{"formula": "Cr3Si-type Mo3Pt", "xc": "r²SCAN", "heat of formation [eV per atom]": -0.11}
{"formula": "rhombohedral Na3SmBr6", "sg": "R-3", "xc": "SevenNet-0 (machine-learned potential)", "heat of formation [eV per atom]": -1.81}
{"formula": "hexagonal KS (dipotassium disulfide)", "sg": "P-62m", "xc": "PBEsol+D3", "remark": "doubtful: it includes the strain energy of another functional's geometry", "heat of formation [eV per atom]": -1.06, "lab value": "formation enthalpy = -432.2 kJ/mol for K2S2 (298 K)"}
{"formula": "monoclinic InCl3 (indium(III) chloride)", "sg": "C2/m", "xc": "BEEF-vdW", "heat of formation [eV per atom]": -1.24, "lab value": "formation enthalpy = -128.4 kcal/mol (298 K)"}
{"formula": "monoclinic Cu2Al2Se3Te", "sg": "C2", "xc": "LDA", "remark": "doubtful: it includes the strain energy of another functional's geometry", "heat of formation [eV per atom]": -0.53}
{"formula": "trigonal Sr3ZnTaNbO9", "sg": "P3m1", "xc": "LDA", "remark": "doubtful: it includes the strain energy of another functional's geometry", "heat of formation [eV per atom]": -3.14}
{"formula": "rhombohedral Ba2Pt2Al", "sg": "R-3m", "xc": "SevenNet-0 (machine-learned potential)", "heat of formation [eV per atom]": -0.95}
{"formula": "trigonal SiGeBi2Te6", "sg": "P31m", "xc": "MACE-MPA-0+D3(BJ) (machine-learned potential)", "heat of formation [eV per atom]": -0.17}
{"formula": "rhombohedral Zn4Al", "sg": "R-3m", "xc": "HSE06", "remark": "doubtful: it includes the strain energy of another functional's geometry", "heat of formation [eV per atom]": 0.04}
{"formula": "tetragonal In2NbVO8", "sg": "I-4", "xc": "PBEsol", "heat of formation [eV per atom]": -2.18}
{"formula": "tetragonal W3RuIr2", "sg": "P4/mmm", "xc": "optB86b-vdW", "remark": "doubtful: it includes the strain energy of another functional's geometry", "heat of formation [eV per atom]": -0.17}
{"formula": "two-layer pseudowollastonite (calcium metasilicate)", "sg": "C2/c", "xc": "r²SCAN+rVV10", "remark": "doubtful: it includes the strain energy of another functional's geometry", "heat of formation [eV per atom]": -3.30, "lab value": "formation enthalpy = -1628.7 kJ/mol (pseudowollastonite, 298.15 K)"}